DFT results

| formula | symmetry | case | functional | volume occupied by a single inserted Li atom [Å³] | change in total cell magnetisation on addition of one lithium atom [μ_B] |
|---|---|---|---|---|---|
| monoclinic Ga4SrO7 | C2/c | Li interstitial defect (Li_i) | DFT-r2SCAN | 3.1 | 0.00 |
| K2NiF4-type ZrBa2O4 | - | Li interstitial defect (Li_i) | DFT-r2SCAN | 2.8 | 0.00 |
| orthorhombic TiGd2O5 | Pnma | Li interstitial defect (Li_i) | DFT-r2SCAN | 4.8 | 0.25 |
| tetragonal ordered Mg0.2Hg0.8Te | I-4m2 | Li interstitial defect (Li_i) | r2SCAN+rVV10 | 20.1 | 0.00 |
| orthorhombic SnMgN2 | Pna2_1 | Li interstitial defect (Li_i) | DFT-r2SCAN | 9.3 | 0.00 |
| hexagonal CrN2 | P6_3/mmc | Li interstitial defect (Li_i) | DFT-r2SCAN | 6.8 | 0.32 |
| tetragonal In2MgGeN4 | I-42m | Li interstitial defect (Li_i) | DFT-r2SCAN | 9.7 | 0.00 |
| Pb2ZrTiO6 | P4mm | interstitial Li | DFT-r2SCAN | 4.5 | 0.00 |
| Ruddlesden–Popper Zr2Ba3O7 | - | Li interstitial defect (Li_i) | SCAN | 8.4 | 0.00 |
| rhombohedral ordered In0.5Ga0.5O | R-3m | Li interstitial defect (Li_i) | DFT-r2SCAN | 12.6 | 0.00 |
| tetragonal ordered Mg0.5Cd0.5Te | P-4m2 | Li interstitial defect (Li_i) | r2SCAN+rVV10 | 19.6 | 0.00 |
| cubic ordered Cd0.25Zn0.75Te | P-43m | Li interstitial defect (Li_i) | r2SCAN+rVV10 | 20.7 | 0.00 |